Calculations on monoclinic Cd2 Hg1 Mg3 Te6 (#8) (under uniaxial strain of -1.5% in the [100] direction) with r²SCAN yield a directionally averaged hole effective mass (harmonic mean) of 0.326 m0, a strain energy of 0.960 meV atom⁻¹ and a uniaxial stress σ (positive in tension) of -0.565 GPa.